zinc-blende InP (F-43m), silicon substituting for indium next to an indium-site vacancy (Si_In–V_In), q = -1, S = 1/2, approximately C1 symmetry
functional: DD-PBE0 on HSE06 geometries
total indium spin population: 0.05 electrons
total phosphorus spin population: 0.95 electrons
total silicon spin population: 0.00 electrons